Simulation summary

Formula & Theory & Remark & Result \\
\hline
non-crystalline HfO2–Y2O3–La2O3–Al2O3 (60.1 mol% HfO2, 25.9 mol% Y2O3, 10.5 mol% La2O3, 3.5 mol% Al2O3) & r2SCAN+rVV10 & a learned potential made the glass & average BEC of Al 2.76 e; average BEC of Hf 4.77 e; average BEC of La 4.18 e; average BEC of O -2.47 e; average BEC of Y 3.82 e \\
amorphous As16Se48S26Te10 & r2SCAN+rVV10 & a learned potential made the glass; this method failed its lab check; its conductivities tend to be low & thermal conductivity at 100 K from Allen-Feldman theory 0.125 W/(m K); thermal conductivity at 150 K from Allen-Feldman theory 0.130 W/(m K); thermal conductivity at 200 K from Allen-Feldman theory 0.132 W/(m K); thermal conductivity at 250 K from Allen-Feldman theory 0.134 W/(m K); thermal conductivity at 400 K from Allen-Feldman theory 0.135 W/(m K); thermal conductivity at 500 K from Allen-Feldman theory 0.135 W/(m K) \\